[r2SCAN] As8O4 (I-42m): magnetic moment = 0.00 μB per atom
[r2SCAN] YNi2ScO6 (R3): magnetic moment = 0.20 μB per atom
[r2SCAN] ZnAl2As4 (P21): magnetic moment = 0.00 μB per atom
[rev-vdW-DF2] barium hydride iodide (P4/nmm): magnetic moment = 0.00 μB per atom
[r²SCAN+rVV10] PtMoS (P4/nmm): magnetic moment = 0.00 μB per atom
[PBEsol] bismuth arsenate (I41/a): magnetic moment = 0.00 μB per atom
[r2SCAN] YZrSi (P4/nmm): magnetic moment = 0.00 μB per atom
[r²SCAN+rVV10] BaCdSbP (I4/mmm): magnetic moment = 0.00 μB per atom
[r²SCAN+rVV10] calcium carbide (Immm): magnetic moment = 0.00 μB per atom
[r2SCAN] CsPHF5 (P1): magnetic moment = 0.00 μB per atom
[r2SCAN] CaTh2N2F4 (I4/mmm): magnetic moment = 0.00 μB per atom
[r2SCAN] ordered SrCd0.5Zn1.5P2 (Pm): magnetic moment = 0.00 μB per atom
[r²SCAN+rVV10] SrHg2P2 (P-3m1): magnetic moment = 0.00 μB per atom
[r²SCAN+rVV10] Cs3PSe4 (Pnma): magnetic moment = 0.00 μB per atom
[r²SCAN+rVV10] Ca6Zn3Ga5 (Pmm2): magnetic moment = 0.00 μB per atom
[r2SCAN] PbDy2Si2S8 (C2/c) (remark: 4f moments left out): magnetic moment = 0.00 μB per atom